Computed values

At the DFT (PBEsol) level, cubic Al1 Co2 Zr1 (Pm-3m) shows a density of 7.236 g/cm³, a mean distance to the nearest neighbour of 2.554 Å and a lattice constant a of 6.006 Å.